Calculations on Hf-site Mo in amorphous HfSiNO (atomic ratio Hf:Si:N:O = 18.2:18.2:18.2:45.5) (mean over sites) with HSE06 (remark: this method missed its lab check in oxides; a learned potential made the glass) yield a vertical level above valence band (charge 0 to -1) of 3.86 eV, a vertical level below conduction band (charge 0 to -1) of 0.54 eV, a vertical level above valence band (charge -1 to 0) of 1.67 eV and a vertical level below conduction band (charge -1 to 0) of 2.71 eV. With r2SCAN, we obtain for Fe–W–Nb–P glass (59 at.% Fe, 11 at.% W, 7 at.% Nb and 23 at.% P) (remark: a learned potential made the glass) a harmonic heat capacity (100 K) of 0.196 J/(g K), a harmonic heat capacity (150 K) of 0.265 J/(g K), a harmonic heat capacity (200 K) of 0.303 J/(g K), a harmonic heat capacity (250 K) of 0.325 J/(g K), a harmonic heat capacity (300 K) of 0.338 J/(g K) and a harmonic heat capacity (400 K) of 0.353 J/(g K). Calculations on the Al vacancy in amorphous LaAlO (atomic ratio La:Al:O = 20:20:60) (mean over sites) with HSE06 (remark: this method failed its lab check; a learned potential made the glass) yield an effective correlation energy U (charge -2) of -0.97 eV. With r2SCAN+rVV10, we obtain for amorphous hafnium zirconium lanthanum oxide (Zr/(Hf+Zr+La) = 0.23, La/(Hf+Zr+La) = 0.19) (remark: a learned potential made the glass) a density of 7.75 g/cm³. Calculations on amorphous zinc indium tin gallium oxide (In/(Zn+In+Sn+Ga) = 0.22, Sn/(Zn+In+Sn+Ga) = 0.19, Ga/(Zn+In+Sn+Ga) = 0.05) with r2SCAN+rVV10 (remark: a learned potential made the glass) yield a density of 6.13 g/cm³. With r2SCAN, we obtain for amorphous Ga–Sb–Te (10 at.% Ga, 28 at.% Sb and 62 at.% Te) (remark: a learned potential made the glass) a static dielectric constant of 42.015. Calculations on amorphous Si51P26Y23 oxide with r2SCAN+rVV10 (remark: a learned potential made the glass) yield a harmonic heat capacity (100 K) of 0.243 J/(g K), a harmonic heat capacity (150 K) of 0.371 J/(g K), a harmonic heat capacity (200 K) of 0.475 J/(g K), a harmonic heat capacity (250 K) of 0.559 J/(g K), a harmonic heat capacity (300 K) of 0.628 J/(g K) and a harmonic heat capacity (400 K) of 0.733 J/(g K). Calculations on amorphous silicon magnesium oxide (Mg/(Si+Mg) = 0.41) with r2SCAN+rVV10 (remark: a learned potential made the glass) yield a harmonic heat capacity (500 K) of 1.01 J/(g K) and a harmonic heat capacity (600 K) of 1.07 J/(g K).